Simulation summary

S diffusion along the Σ5 (001) twist grain boundary in fcc Ir | RPBE (remark: the same calculation in r2SCAN missed its lab check; may depend on the cell's width) | migration barrier of the S interstitial or interstitialcy (along [-130]): 1.47 eV